When LaPdZn3 [P63/mmc] is calculated with r²SCAN, the La 5d electron count per atom (filled states) is 3.0, the band center ε_5d − EF of occupied La states is -2.01 eV, the La 4f electron count per atom (filled states) is 0.1, the band center ε_4f − EF of occupied La states is -1.68 eV, the Pd 4d electron count per atom (filled states) is 9.5 and the band center ε_4d − EF of occupied Pd states is -3.32 eV.
When CrFeRh2 [Pmmm] is calculated with r²SCAN, the optical dielectric constant (real part, 633 nm) is -6.1 and the imaginary part of the relative permittivity at 633 nm is 37.
We ran r2SCAN+rVV10 on K2Cd3Cl8 [C2/m] and found that its distance between the nearest cadmium and chlorine atoms is 2.59 Å and its distance between the nearest potassium and chlorine atoms is 3.05 Å.
We ran HSE on Cr3O(PO4)3 [P21/m] and found that its largest magnitude of the magnetisation integrated over one Cr-centred atomic sphere is 2.34 μ_B and its largest magnitude of the magnetisation integrated over one O-centred atomic sphere is 0.20 μ_B.
When Fr2Rb3IO6 [C2/m] is calculated with r²SCAN, the enthalpy of formation is -1.3 eV atom⁻¹.
When Ag2PbCuBr6 [P1] is calculated with r2SCAN+U+rVV10, the DOS at EF is 0.32 per eV per atom.
We ran r²SCAN on Y3In2Al4 [C2/m] and found that its Y 4d projected DOS at the Fermi level (states/eV per Y atom) is 0.61, its In 5s projected DOS at the Fermi level (states/eV per In atom) is 0.025, its In 5p projected DOS at the Fermi level (states/eV per In atom) is 0.19 and its Al 3p projected DOS at the Fermi level (states/eV per Al atom) is 0.17.
We ran r²SCAN on AuNbS2 [P63/mmc] and found that its Au 5d projected DOS at the Fermi level (states/eV per Au atom) is 0.005, its Nb 4d projected DOS at the Fermi level (states/eV per Nb atom) is 0.12 and its S 3p projected DOS at the Fermi level (states/eV per S atom) is 0.012.
When K3Bi2InS6 [C2/m] is calculated with r2SCAN+rVV10, the K 3p electron count per atom (filled states) is 6.0, the occupied K 3p band centre relative to the VBM is -13.17 eV, the Bi 6s electron count per atom (filled states) is 2.0, the occupied Bi 6s band centre relative to the VBM is -9.44 eV, the Bi 6p electron count per atom (filled states) is 2.1 and the In 5s electron count per atom (filled states) is 0.9.
We ran r2SCAN+rVV10 on Rb2InP [Amm2] and found that its distance between the nearest indium and phosphorus atoms is 2.60 Å and its distance between the nearest rubidium and phosphorus atoms is 3.54 Å.
We ran r2SCAN+rVV10 on Sr6Bi2AsI3 [C2/m] and found that its volume per atom is 39 A^3/atom.
We ran r²SCAN on Pd6Zn [R-3m] and found that its optical dielectric constant (real part, 633 nm) is -10 and its imaginary part of the relative permittivity at 633 nm is 18.
We ran r²SCAN on ordered Ge0.5Si0.5O2 [I-4] and found that its electron band mass is 0.54 mₑ.
When Pd8PtCu2 [C2/m] is calculated with r²SCAN, the absolute local spin moment on Pd including SOC is 0.04 μ_B and the net spin moment with SOC is 0.35 μB per formula unit.
When C16H12N2O8Zn [Fdd2] is calculated with r2SCAN+rVV10 shifted to the HSE06 gap, the direct absorption onset at α = 1 μm⁻¹ is 4.23 eV, the calculated absorption onset energy minus bandgap is 0.05 eV, the direct absorption onset at α = 10 μm⁻¹ is 4.35 eV, the direct contribution to the absorption coefficient at 589 nm is 0.00 per μm and the photovoltaic efficiency limit of a 0.5 μm film from direct optical transitions is 0.0 %.
When Tl2YInBr6 [R3] is calculated with r2SCAN+rVV10, the formation energy relative to the convex hull is 63 meV atom⁻¹, the energy of cohesion is 3.41 eV atom⁻¹, the ρ is 5.12 g/cc and the spin-orbit-corrected formation energy per atom is -1.315 eV atom⁻¹.